DFT results

We ran HSE06 on SrYAgSTe₂ [#63] and found that its theoretical minimum direct band gap is 2.073 eV.
When a (110)-oriented film of CaLaZnIn (roughly 8 Å in thickness, outermost Ca sites occupied by Ba) is calculated with PBEsol, the ⟨dNN⟩ is 3.162 Å, the vertical distance between the top and bottom atoms is 6.641 Å and the nearest-neighbour distance from a substitution site to the rest of the slab is 3.440 Å.
We ran LDA on a neutral Cu-on-S antisite (6-fold site) in Nb2CuCS2 [P3m1] (24-atom cell) and found that its near-Fermi-level density of states (DOS, window half-width ≈ 0.4 eV) is 0.278 states/eV per atom.
When the (010) surface plane of Sc₄BBr₃Cl₂ [#12] (thickness t = 5.4 Å) is calculated with r2SCAN+SOC, the theoretical bandgap energy is 0.0 eV.
We ran r2SCAN on a S-for-N substitution (S_N) (site 2 of 2) in Nb₄Cr₄CN₃ [#38] (on 1 of 6 sublattice sites) and found that its near-Fermi-level density of states (DOS, window half-width ≈ 0.4 eV) is 0.395 states/eV per atom.
When the (110) surface plane of Mg₂RhAu [#225] (thickness t = 8.9 Å) is calculated with MS1, the theoretical bandgap energy is 0.0 eV.
When neutral Mo on the Se site (Mo_Se) (site 4 of 4) in NbWMo₂Se₈ [#44] (relative to the pure elements, supercell of 24 atoms) is calculated with rVV10, the E_f is 3.6 eV.
When MoNiGe [#62] is calculated with PET-OMat-S (machine-learned potential), the arithmetic mean of the Voigt and Reuss shear moduli is 72.95 GPa, the E_VRH is 195.6 GPa, the highest Γ-point phonon frequency of the simulation cell is 295.1 cm^-1, the Poisson's ratio (Voigt–Reuss–Hill average) is 0.341, the longitudinal wave speed cL in a polycrystal is 5.717 km/s and the shear sound speed (polycrystalline) is 2.811 km/s.